First-principles data

PBEsol on r2SCAN geometries predicts that one impact of a neutral 25 eV He atom on initially bare Si(100), with buckled dimers (p(2×2)), after adding 13.5 F per nm² (incident along the normal, on a line that passes 0.72 Å from F 1.0 Å above the top and 1.81 Å from Si 0.2 Å below the top, slab at 0 K) (remark: not checked against measurements; one trajectory, not a mean; too near zero to tell its sign) has a residual energy change ΔE (relaxed slab and departed species at rest minus unperturbed slab and free projectile) of 0.15 eV.
DFT-r2SCAN gives one impact of a neutral 25 eV Ar atom on GaN(0001) surface with Cl at three-quarter coverage with respect to the top Ga layer (perpendicular impact 0.1 Å from the topmost atom (Cl), trajectory 0.13 Å from Cl at +2.1 Å relative to the top and 0.40 Å from Ga at the top, substrate T = 0 K) (remark: not checked against measurements; one trajectory, not a mean; too near zero to tell its sign) a residual energy change ΔE (relaxed slab and departed species at rest minus unperturbed slab and free projectile) of 0.01 eV.